Calculated properties

[mTASK] Hf3ZrS2Se6 in Pm (remark: doubtful): electron effective mass = 0.55 m0
[SCAN] LiFeSn2O6 in R3 (remark: doubtful): electron effective mass = 3.52 m0
[TM] PbSnSSe in P2_1/m (remark: doubtful): electron effective mass = 0.15 m0
[DFT-r2SCAN] Ca3Y3AsP2S3 in Cm (remark: doubtful): electron effective mass = 0.32 m0
[DFT (LDA)] Sr2Ag4TeS3 in Amm2: electron effective mass = 0.11 m0
[r2SCAN-L] InAl4BP6 in Cm: electron effective mass = 0.28 m0
[HSE12s] Na2Li2SrP2 in R-3m: electron effective mass = 0.40 m0
[DFT-PBEsol] Ca3PClI2 in P4/mmm: electron effective mass = 0.34 m0
[DFT-PBEsol] InPS2Se2 in C2: electron effective mass = 0.86 m0
[rVV10] HfZr2TiS8 in Pm (remark: doubtful): electron effective mass = 0.78 m0
[r2SCAN+rVV10] RbNa2Bi in Pmmn (remark: doubtful: the gap is so narrow that the bands may be inverted): electron effective mass = 0.07 m0
[DFT-PBEsol] BaSiO3 in R-3m: electron effective mass = 0.41 m0
[MS0] Y2Ag2S2TeSe in P1: electron effective mass = 0.38 m0
[DFT-PBEsol] Cu2CdSiS2Se2 in P1 (remark: doubtful: it relaxed to a cell whose proportions differ from the given one's by over 8%): electron effective mass = 0.11 m0
[sX-LDA] YNbIr2Sb2 in Pmn2_1: electron effective mass = 0.74 m0
[r2SCAN+D3(BJ)] HfSn2S3Se3 in R3: electron effective mass = 0.50 m0